DFT results

Ti<sub>4</sub>Mo (001) in P2<sub>1</sub>/m, 8.0 Å thick film
functional: HISS
calculated bandgap: 0.00 eV

Ta10Nb3 in P-1
functional: PBEsol+DMFT
highest long-lived on-site d-electron moment in the paramagnetic (PM) phase: 0.144 Bohr magnetons
highest instantaneous on-site magnetic moment of the d electrons: 1.734 Bohr magnetons
ratio of the quasiparticle effective mass to the band mass: 1.028

SnGeSi<sub>6</sub> in P3m1, neutral germanium self-interstitial (Ge<sub>i</sub>), 32-atom supercell
functional: r²SCAN
maximum host-atom displacement Δr<sub>max</sub>: 0.160 Å

alpha-PbO2-type GeO<sub>2</sub>
functional: HSE
calculated bandgap: 4.06 eV
expt.: GeO2 (amorphous): optical gap = 5.63 eV

Ce<sub>2</sub>GeCl<sub>2</sub> in P-3m1
functional: rev-vdW-DF2
unit-cell parameter a: 4.215 Å
lattice parameter c: 9.055 Å
density ρ: 5.052 g cm⁻³
average nearest-neighbor distance ⟨d<sub>NN</sub>⟩: 2.898 Å
Cl–neighbour distance averaged over the 3 closest atoms: 2.882 Å

BiSb3S8 in Cm
functional: rev-vdW-DF2
CBM effective mass: 0.33 mₑ

Sc<sub>8</sub>Te<sub>11</sub>Se in C2
functional: HSE
cell volume per atom: 29.6 Å³ per atom

MoNi7 in Fm-3m
functional: r²SCAN
unit-cell parameter a: 7.078 Å

Mg<sub>3</sub>Pd<sub>2</sub>Ag<sub>3</sub> in P-62m, neutral vacancy on the silver sublattice (VAg), 24-atom supercell, referenced to the pure elements
functional: r²SCAN+rVV10
E<sub>f</sub>: 1.04 eV

Ti<sub>3</sub>Nb<sub>3</sub>GeSi<sub>2</sub> (10-10) in P-62m, 11.8 Å thick film
functional: HSE
remark: doubtful: it includes the strain energy of another functional's geometry
surface formation energy: 2.75 J m⁻²

Ti<sub>2</sub>CrRh in P4/mmm, neutral vacancy on the chromium sublattice (VCr), 32-atom supercell, referenced to the pure elements
functional: BLYP
remark: doubtful: it includes the strain energy of another functional's geometry
E<sub>f</sub>: 1.24 eV

CuHg<sub>2</sub>BSe<sub>2</sub>S<sub>2</sub> in P1
functional: GGA-PBEsol
cell volume per atom: 20.3 Å³ per atom

CsCl-type CoSi in Pm-3m, substitutional copper on the cobalt site (CuCo), 1 out of 16
functional: DFT-LDA
remark: doubtful
substitution energy E<sub>sub</sub>: 1.66 eV

Li<sub>3</sub>PTe<sub>2</sub>Se<sub>2</sub> in Pc
functional: GGA-PBEsol
ΔE<sub>f</sub>: -0.59 eV/atom

CaZn<sub>4</sub>Ge<sub>3</sub> in P4/mmm, neutral vacancy on the germanium sublattice (VGe) (8-fold site), 32-atom supercell
functional: BEEF-vdW
remark: doubtful
electronic DOS in a window of about ±0.4 eV centered on the Fermi energy: 0.256 states/eV per atom

Ta<sub>5</sub>Mo<sub>2</sub> in C2/m
functional: GGA-PBEsol
electronic DOS in a window of about ±0.2 eV centered on the Fermi energy: 0.880 states/eV per atom
G<sub>Hill</sub>: 79.50 GPa
VRH Young's modulus: 213.4 GPa
ν<sub>VRH</sub>: 0.342
longitudinal sound velocity v<sub>l</sub> (polycrystalline): 4.642 km/s
v<sub>t</sub> (polycrystal): 2.273 km/s